- Cd2 Pd3 in I4/mmm: LDA N(E) within ~0.2 eV of E<sub>F</sub> 0.311 states/eV per atom
- SrCuIn in C2/m: vdW-DF-cx (remark: doubtful: it relaxed to a cell whose proportions differ from the given one's by over 8%) N(E) within ~0.2 eV of E<sub>F</sub> 0.533 states/eV per atom
- Al1 Mo3 Pt1 Ti3 in R3: PBEsol N(E) within ~0.2 eV of E<sub>F</sub> 0.952 states/eV per atom, G<sub>Hill</sub> 97.85 GPa, VRH-averaged elastic modulus E 252.7 GPa, C11 327.4 GPa, C12 134.9 GPa, C13 145.0 GPa
- ScSi2 in Cmcm: r2SCAN N(E) within ~0.2 eV of E<sub>F</sub> 0.351 states/eV per atom, direction-averaged ω<sub>p</sub> 5.444 eV, bulk resistivity × MFP, directional mean 12.78 10⁻¹⁶ Ω m²
- Au1 Ca3 Ru2 in P4/mmm: LDA+SOC N(E) within ~0.2 eV of E<sub>F</sub> 0.930 states/eV per atom, maximum spin magnetic moment on a single atom 0.836 μB, maximum absolute site-resolved orbital moment m<sub>orb</sub> 0.047 μB
- Co2Ga3 in P-3m1: AM05 N(E) within ~0.2 eV of E<sub>F</sub> 0.821 states/eV per atom
- Ir3 Zn1 in Cmmm: r2SCAN+SOC N(E) within ~0.2 eV of E<sub>F</sub> 0.834 states/eV per atom, ⟨v<sub>F</sub>⟩ 4.050 10⁵ m/s
- 1T-platinum ditelluride, -0.5% uniaxial strain along [11-20]: PBEsol+SOC N(E) within ~0.2 eV of E<sub>F</sub> 0.446 states/eV per atom, ⟨v<sub>F</sub>⟩ 4.993 10⁵ m/s